NbPd [#123], (110) face, slab thickness = 5.9 Å | PBEsol+DMFT | highest long-lived on-site d-electron moment in the paramagnetic (PM) phase 0.203 Bohr magnetons | largest equal-time local magnetic moment of any d shell 1.825 Bohr magnetons | mass enhancement factor 1.175
CoPt3 [Pm-3m] | PBEsol+DMFT | highest long-lived on-site d-electron moment in the paramagnetic (PM) phase 1.760 Bohr magnetons | largest equal-time local magnetic moment of any d shell 1.986 Bohr magnetons
V2FeNiSn2 [I-42d], (110) surface, 4.1 Å film | PBEsol+DMFT | highest long-lived on-site d-electron moment in the paramagnetic (PM) phase 1.851 Bohr magnetons | largest equal-time local magnetic moment of any d shell 2.577 Bohr magnetons | mass enhancement factor 2.423
WMo$_2$Al$_8$ [#12], (100) face, slab thickness = 4.5 Å | PBEsol+DMFT | highest long-lived on-site d-electron moment in the paramagnetic (PM) phase 0.109 Bohr magnetons | largest equal-time local magnetic moment of any d shell 1.764 Bohr magnetons | mass enhancement factor 1.054
thallium nickelate [#62], (100) face, slab thickness = 10.6 Å | PBEsol+DMFT | highest long-lived on-site d-electron moment in the paramagnetic (PM) phase 0.952 Bohr magnetons | largest equal-time local magnetic moment of any d shell 1.428 Bohr magnetons
Nb$_8$FeCo$_7$Si$_8$ [#115], two solute atoms far from each other | PBEsol+DMFT | highest long-lived on-site d-electron moment in the paramagnetic (PM) phase 0.550 Bohr magnetons | largest equal-time local magnetic moment of any d shell 1.721 Bohr magnetons
CoPt$_3$Ni$_4$ [#123] | PBEsol+DMFT | highest long-lived on-site d-electron moment in the paramagnetic (PM) phase 1.561 Bohr magnetons | largest equal-time local magnetic moment of any d shell 1.862 Bohr magnetons
HfFeB$_4$ [#65] | PBEsol+DMFT | highest long-lived on-site d-electron moment in the paramagnetic (PM) phase 0.215 Bohr magnetons | largest equal-time local magnetic moment of any d shell 1.672 Bohr magnetons
Rh2O3(II)-type alumina, Mo substituting for Al ($\mathrm{Mo_{Al}}$), dopant: Mo, 6.25% | PBEsol+DMFT | highest long-lived on-site d-electron moment in the paramagnetic (PM) phase 2.778 Bohr magnetons | largest equal-time local magnetic moment of any d shell 2.940 Bohr magnetons
L10 CoPt [#123], Mo substituting for Pt ($\mathrm{Mo_{Pt}}$), 1/16 substitution | PBEsol+DMFT | highest long-lived on-site d-electron moment in the paramagnetic (PM) phase 1.321 Bohr magnetons | largest equal-time local magnetic moment of any d shell 1.818 Bohr magnetons
V$_4$AgTe$_8$ [#216], (001) face, slab thickness = 5.4 Å | PBEsol+DMFT | highest long-lived on-site d-electron moment in the paramagnetic (PM) phase 1.643 Bohr magnetons | largest equal-time local magnetic moment of any d shell 2.375 Bohr magnetons | mass enhancement factor 2.964
MnFe$_2$Ni [#139] | PBEsol+DMFT | highest long-lived on-site d-electron moment in the paramagnetic (PM) phase 1.588 Bohr magnetons | largest equal-time local magnetic moment of any d shell 2.546 Bohr magnetons | mass enhancement factor 2.893
TaNbC$_2$ [#187] | PBEsol+DMFT | highest long-lived on-site d-electron moment in the paramagnetic (PM) phase 0.018 Bohr magnetons | largest equal-time local magnetic moment of any d shell 1.660 Bohr magnetons
FeNi2 [P-62m], (10-10) surface, 5.9 Å film | PBEsol+DMFT | highest long-lived on-site d-electron moment in the paramagnetic (PM) phase 2.641 Bohr magnetons | largest equal-time local magnetic moment of any d shell 2.818 Bohr magnetons
Lu$_2$Ni$_2$In, (100) slab, ≈7 Å thick, Lu → Sc substitution at the outermost Lu sites | PBEsol+DMFT | highest long-lived on-site d-electron moment in the paramagnetic (PM) phase 0.044 Bohr magnetons | largest equal-time local magnetic moment of any d shell 1.010 Bohr magnetons | mass enhancement factor 1.087
LuCuCoP$_2$ [#22] | PBEsol+DMFT | highest long-lived on-site d-electron moment in the paramagnetic (PM) phase 0.106 Bohr magnetons | largest equal-time local magnetic moment of any d shell 1.327 Bohr magnetons | mass enhancement factor 1.184
IrRhZnIn [#215] | PBEsol+DMFT | highest long-lived on-site d-electron moment in the paramagnetic (PM) phase 0.064 Bohr magnetons | largest equal-time local magnetic moment of any d shell 1.118 Bohr magnetons | mass enhancement factor 1.074
Fe$_3$Ni [#71], (100) face, slab thickness = 8.6 Å | PBEsol+DMFT | highest long-lived on-site d-electron moment in the paramagnetic (PM) phase 2.717 Bohr magnetons | largest equal-time local magnetic moment of any d shell 2.873 Bohr magnetons
Ta$_2$NbV$_2$N$_5$ [#156], neutral N vacancy ($\mathrm{Vac_{N}}$) (site 4 of 5), calculated in a cell of 40 atoms | PBEsol+DMFT | highest long-lived on-site d-electron moment in the paramagnetic (PM) phase 0.415 Bohr magnetons | largest equal-time local magnetic moment of any d shell 1.779 Bohr magnetons
Cr2AlC MAX phase [P63/mmc], Ta substituting for Cr, 1 in 16 | PBEsol+DMFT | highest long-lived on-site d-electron moment in the paramagnetic (PM) phase 0.508 Bohr magnetons | largest equal-time local magnetic moment of any d shell 1.991 Bohr magnetons
Ni2ZnPb4 [C2/m] | PBEsol+DMFT | highest long-lived on-site d-electron moment in the paramagnetic (PM) phase 0.055 Bohr magnetons | largest equal-time local magnetic moment of any d shell 0.948 Bohr magnetons | mass enhancement factor 1.161
Ti$_6$PtGe$_2$ [#189], neutral Ti vacancy ($\mathrm{V_{Ti}}$) (13-fold site), calculated in a cell of 27 atoms | PBEsol+DMFT | highest long-lived on-site d-electron moment in the paramagnetic (PM) phase 0.267 Bohr magnetons | largest equal-time local magnetic moment of any d shell 1.671 Bohr magnetons
Cu2Cr3AsS8 [R-3m], neutral S vacancy (next to 3 Cr and 1 Cu), 28-atom cell | PBEsol+DMFT | highest long-lived on-site d-electron moment in the paramagnetic (PM) phase 2.929 Bohr magnetons | largest equal-time local magnetic moment of any d shell 3.240 Bohr magnetons
TlGeVCl$_6$ [#149] | PBEsol+DMFT | highest long-lived on-site d-electron moment in the paramagnetic (PM) phase 2.025 Bohr magnetons | largest equal-time local magnetic moment of any d shell 2.240 Bohr magnetons
NbCo4Ni [F-43m] | PBEsol+DMFT | highest long-lived on-site d-electron moment in the paramagnetic (PM) phase 0.517 Bohr magnetons | largest equal-time local magnetic moment of any d shell 1.756 Bohr magnetons
nickel orthosilicate [#227], Mn substituting for Ni ($\mathrm{Mn_{Ni}}$), 1/8 substitution | PBEsol+DMFT | highest long-lived on-site d-electron moment in the paramagnetic (PM) phase 4.802 Bohr magnetons | largest equal-time local magnetic moment of any d shell 4.821 Bohr magnetons
ZrTiPt$_2$Si$_2$ [#115], Ge substituting for Si ($\mathrm{Ge_{Si}}$) (site 2 of 2), 1/8 substitution | PBEsol+DMFT | highest long-lived on-site d-electron moment in the paramagnetic (PM) phase 0.055 Bohr magnetons | largest equal-time local magnetic moment of any d shell 1.567 Bohr magnetons
ZrNiSi [#139], (100) face, slab thickness = 11.1 Å | PBEsol+DMFT | highest long-lived on-site d-electron moment in the paramagnetic (PM) phase 0.121 Bohr magnetons | largest equal-time local magnetic moment of any d shell 1.035 Bohr magnetons | mass enhancement factor 1.164
trirutile-type nickel tantalate, (001) face, slab thickness = 4.5 Å | PBEsol+DMFT | highest long-lived on-site d-electron moment in the paramagnetic (PM) phase 1.934 Bohr magnetons | largest equal-time local magnetic moment of any d shell 1.954 Bohr magnetons
IrRhZnAl [#215] | PBEsol+DMFT | highest long-lived on-site d-electron moment in the paramagnetic (PM) phase 0.043 Bohr magnetons | largest equal-time local magnetic moment of any d shell 1.104 Bohr magnetons | mass enhancement factor 1.045
MgMnSi [#129], neutral Mn vacancy ($\mathrm{V_{Mn}}$), calculated in a cell of 24 atoms | PBEsol+DMFT | highest long-lived on-site d-electron moment in the paramagnetic (PM) phase 2.164 Bohr magnetons | largest equal-time local magnetic moment of any d shell 2.723 Bohr magnetons
PbTi₂N [R3̄m] | PBEsol+DMFT | highest long-lived on-site d-electron moment in the paramagnetic (PM) phase 0.155 Bohr magnetons | largest equal-time local magnetic moment of any d shell 1.573 Bohr magnetons | mass enhancement factor 1.206